Simulation summary

[r2SCAN+rVV10] AlCl₃ on unpassivated Ge(111) (2×2) with adatoms and rest atoms, molecularly adsorbed at 0.60 per nm²: net QTAIM charge of the adsorbate = -0.14 e, adsorbate-induced shift of the vacuum level = 0.86 eV
[r2SCAN+rVV10] CoCp(CO)2 adsorbed on amorphous Al2O3 with 7.2 OH per nm², coverage 0.90 per nm², intact (remark: one small patch, and a learned potential made the glass; the surface is metastable, as it has a lower form): net QTAIM charge of the adsorbate = 0.03 e, adsorbate-induced shift of the vacuum level = -0.59 eV
[rev-vdW-DF2] C adatom on Ru(0001) precovered with 5.9 CO per nm², supercell area of 1.02 nm²: net atoms-in-molecules (AIM) charge of the adsorbate = -0.60 e, work-function difference between the surface with and without the adsorbate = 0.03 eV, harmonic ν_max of the adsorbate = 579 1/cm
[r2SCAN+rVV10] octafluorocyclobutane adsorbed on a free monolayer of MoS2, with one top S in 16 missing, molecularly adsorbed at 0.72 per nm²: net QTAIM charge of the adsorbate = -0.04 e, adsorbate-induced shift of the vacuum level = -0.05 eV
[r2SCAN+rVV10] HfCp(NMe2)3 adsorbed on chlorinated rutile TiO2(110), with 2.6 terminal Cl and 2.6 bridging Cl per nm², coverage 0.87 per nm², intact (remark: the gap nearly closes, so it's sensitive to the cell and method): net QTAIM charge of the adsorbate = 0.44 e, adsorbate-induced shift of the vacuum level = -1.87 eV, absolute value of the Hirshfeld magnetic moment on the adsorbate = 0.46 μ_B
[rev-vdW-DF2] CH₂CHC/δ-Ni₂Si(100) (Ni-terminated, axes b < a < c): net atoms-in-molecules (AIM) charge of the adsorbate = -1.00 e, work function shift on adsorption at 1 adsorbate per 1.05 nm² = -0.39 eV, harmonic ν_max of the adsorbate = 3127 1/cm
[rev-vdW-DF2] Cl atom adsorbed on Mo(110) at an I precoverage of 6.2 nm⁻², supercell area of 1.12 nm²: net atoms-in-molecules (AIM) charge of the adsorbate = -0.60 e, work-function difference between the surface with and without the adsorbate = 0.00 eV, harmonic ν_max of the adsorbate = 249 1/cm
[r2SCAN+rVV10] NMe3 adsorbed on bare Cu2O(111), molecularly adsorbed at 0.81 per nm²: net QTAIM charge of the adsorbate = 0.13 e, adsorbate-induced shift of the vacuum level = -0.93 eV
[r2SCAN+rVV10] TiCl4 adsorbed on bare TaC(100), coverage 0.78 per nm², intact: net QTAIM charge of the adsorbate = -0.90 e, ΔΦ_ads = 0.57 eV
[rev-vdW-DF2] CH₃CH(CH₃)O on W(110): net atoms-in-molecules (AIM) charge of the adsorbate = -0.64 e, work function shift on adsorption at 1 adsorbate per 1.14 nm² = -0.76 eV, harmonic ν_max of the adsorbate = 3016 1/cm
[r2SCAN+rVV10] dicobalt hexacarbonyl tert-butylacetylene adsorbed on amorphous SiO2 with 4.1 Si-CH3 per nm², molecularly adsorbed at 0.69 per nm² (remark: one small patch, and a learned potential made the glass): net QTAIM charge of the adsorbate = -0.01 e, adsorbate-induced shift of the vacuum level = 0.43 eV
[rev-vdW-DF2] SiH₂Cl adsorbate on NbSi₂(101̄2), Si-terminated: net atoms-in-molecules (AIM) charge of the adsorbate = -0.55 e, work function shift on adsorption at 1 adsorbate per 1.53 nm² = 0.09 eV, harmonic ν_max of the adsorbate = 1469 1/cm